Task: estimate the HSE06 (partly with r²SCAN force constants) + T-matrix and Boltzmann transport result for interstitial Al in wurtzite GaN (P63mc) (charge +3, no free-carrier scattering, averaged over directions) (remark: the same calculation in r2SCAN missed its lab check on dopants that give free carriers; the defect's scattering is probably a little low; rough, as it's largely extrapolated to long waves).
Answer: lattice thermal conductivity at 300 K (1e21 defects/cm³) 27.7 W/(m K)